A sheet of WMoSe3Te in C2/m (thickness of 2 layers) was studied in r2SCAN+D3(BJ), where its electron band mass equals 0.51 mₑ.
Within DFT-LDA, rhombohedral GeSe is found to have an electron band mass of 0.46 mₑ.
Within RPBE, YSc2AlN4 in I-4m2 is found to have an electron band mass of 0.21 mₑ.
Y2ScAl3N6 in Pmmm was studied in DFT-LDA, where its electron band mass equals 0.23 mₑ.
A sheet of Zr2SnPtS8 in C2/m (2 layers) was studied in PBE+D3(BJ) (remark: doubtful), where its electron band mass equals 0.56 mₑ.
Within DFT (PBE), BaSrZrPbO6 in F-43m is found to have an electron band mass of 0.37 mₑ.
Na2Li2BaSr3H12 in P-4m2 was studied in DFT (PBE), where its electron band mass equals 0.40 mₑ.
Within PBEsol+D3(BJ), InGaSe2 in P-3m1 is found to have an electron band mass of 0.07 mₑ.